We ran PBEsol on tetragonal CdPtY [I4mm, no. 107] and found that its elastic-constant Debye temperature T_D is 217.4 K. When a 2D slab of hexagonal ZnPbTe2 [P63mc, no. 186] (N = 2 layers) is calculated with LDA (remark: doubtful), the EA is 4.27 eV.